First-principles data

Q: What does r2SCAN+SOC give for Zn substituting for Ge (9-fold site) in LaNi6Ge4 in P-6m2 (1 in 12) (remark: doubtful: it includes the strain energy of another functional's geometry)?
A: The substitution energy is 0.86 eV.

Q: What does hybrid DFT (HSE06) give for Hf on the Ti site in Mo5Nb2Ti in I4/mmm, tetragonal (1 in 4)?
A: The substitution energy is 0.42 eV.

Task: estimate the DFT (r2SCAN) result for Co on the Rh site in RhMn3N in P-4m2, tetragonal (1 in 8).
Answer: substitution energy 1.28 eV

Task: estimate the hybrid DFT (HSE06) result for Mn substituting for Ti in LiNbO3-type ZnTiO3 in R3c (1 in 8).
Answer: substitution energy 5.00 eV

Q: What does DFT (r2SCAN) give for Hg on the In site (site 1 of 2) in In5Ti2 in P4/mbm, tetragonal (1 in 20)?
A: The substitution energy is 0.32 eV.

Task: estimate the DFT-PBEsol result for Pb on the In site (site 4 of 6) in ordered InP0.5Sb0.5 in Pm, monoclinic (1 in 12).
Answer: substitution energy 1.06 eV

Q: What does SG4 give for Hg substituting for Al (site 2 of 2) in Ga2AlN3 in Pm (1 in 8) (remark: doubtful: it includes the strain energy of another functional's geometry)?
A: The substitution energy is 6.64 eV.

Task: estimate the DFT (r2SCAN) result for Ga on the Al site in Al2BeSiN4 in I-42m, tetragonal (1 in 16).
Answer: substitution energy 1.97 eV

Q: What does DFT-PBEsol give for Ca on the Pd site (site 2 of 3) in PdSe in P42/m, tetragonal (1 in 16)?
A: The substitution energy is -2.42 eV.

Task: estimate the DFT-PBEsol result for Nb on the Mo site in MoFeSr2O6 in I4/m, tetragonal (1 in 4).
Answer: substitution energy -2.26 eV

Task: estimate the DFT (r2SCAN) result for S on the Se site in Al2GeSe in I-42d, tetragonal (1 in 10).
Answer: substitution energy -0.25 eV

Task: estimate the r2SCAN+rVV10 result for Ge substituting for Si in FeAl3Si2 in Pbcn (1 in 8).
Answer: substitution energy 0.23 eV

Q: What does hybrid DFT (HSE06) give for N on the S site in WCs2SBr5 in I4mm, tetragonal (1 in 4) (remark: doubtful: it includes the strain energy of another functional's geometry)?
A: The substitution energy is 0.44 eV.

Q: What does hybrid DFT (HSE06) give for Cu on the Ir site (4-fold site) in Ir5TiMg2B2 in P4/mbm, tetragonal (1 in 20) (remark: doubtful)?
A: The substitution energy is 1.68 eV.

Q: What does r2SCAN+rVV10 give for In on the Ge site in Ni2La2GeAs in P-6m2, hexagonal (1 in 4) (remark: doubtful: it includes the strain energy of another functional's geometry)?
A: The substitution energy is 1.49 eV.

Q: What does DFT-PBEsol give for N substituting for O (site 2 of 3) in BaCaHf2O6 in Imm2 (1 in 18)?
A: The substitution energy is 5.53 eV.

Q: What does hybrid DFT (HSE06) give for In substituting for Y (site 1 of 2) in cubic Y2O3 in Ia-3 (1 in 16) (remark: doubtful: it includes the strain energy of another functional's geometry)?
A: The substitution energy is 5.53 eV.

Task: estimate the SG4 result for Zr on the Ti site in Co7Ti4Ge6 in Im-3m, cubic (1 in 8).
Answer: substitution energy -0.34 eV

Task: estimate the optB88-vdW result for Hf substituting for Pd in PdSe2 in Pa-3 (1 in 8) (remark: doubtful: it includes the strain energy of another functional's geometry).
Answer: substitution energy -1.86 eV

Q: What does DFT (LDA) give for Te substituting for S in Ag2HgSiSSe3 in Cm (1 in 4)?
A: The substitution energy is 0.93 eV.

Task: estimate the hybrid DFT (HSE06) result for Sn on the Ga site (site 3 of 4) in Ga4InP4As in Cm, monoclinic (1 in 12) (remark: doubtful: it includes the strain energy of another functional's geometry).
Answer: substitution energy 2.16 eV

Q: What does DFT-PBEsol give for Na substituting for Li in Li2Sn2Se3 in P-1 (1 in 10)?
A: The substitution energy is 0.63 eV.

Q: What does DFT (LDA) give for Pb substituting for In (6-fold site) in MgIn2O4 in Imma (1 in 8) (remark: doubtful: it includes the strain energy of another functional's geometry)?
A: The substitution energy is 2.34 eV.

Task: estimate the r2SCAN+D3(BJ) result for Lu on the Sb site in tetradymite-type Sb2SeTe2 in R-3m, rhombohedral (1 in 14).
Answer: substitution energy -3.93 eV

Q: What does DFT-PBEsol give for Au on the Ni site in NiCoZr3Si3 in Amm2, orthorhombic (1 in 6)?
A: The substitution energy is 0.91 eV.

Task: estimate the hybrid DFT (HSE06) result for Sc on the Mn site in Heusler Ru2MnSb (1 in 8) (remark: doubtful: it includes the strain energy of another functional's geometry).
Answer: substitution energy -2.03 eV

Task: estimate the SevenNet-0 (machine-learned potential) result for P on the Te site in BiAgTe2 in R-3m, rhombohedral (1 in 14).
Answer: substitution energy 0.76 eV

Task: estimate the BEEF-vdW result for Ta substituting for Ca (11-fold site) in Ca2AuGe2 in C2/m (1 in 12) (remark: doubtful: it includes the strain energy of another functional's geometry).
Answer: substitution energy 3.24 eV

Task: estimate the MS-B86bl result for Ca on the Sr site in AlHfSr2O6 in Fm-3m, cubic (1 in 8) (remark: doubtful: it includes the strain energy of another functional's geometry).
Answer: substitution energy 0.28 eV

Q: What does hybrid DFT (HSE06) give for Ag on the Ta site in C15 Cr2Ta (1 in 8)?
A: The substitution energy is 2.19 eV.

Q: What does DFT (r2SCAN) give for Cd on the Al site in AlGaPAs in Pmm2, orthorhombic (1 in 8) (remark: doubtful)?
A: The substitution energy is 1.90 eV.

Q: What does DFT-PBEsol give for Ba substituting for Sc (8-fold site) in Sc5Si3 in P63/mcm (1 in 20)?
A: The substitution energy is 3.27 eV.